DFT results

According to r2SCAN, NaAsS2 [P21/c, #14] has a magnetic moment per atom of 0.0 μB per atom.
According to r2SCAN, Er2AlGe2 [P4/mbm, #127] has a density ρ of 8.29 g/cm^3, a decomposition energy ΔE_d (compound minus competing phases) of 19 meV atom⁻¹ and a DOS at the Fermi level of 0.31 per eV per atom.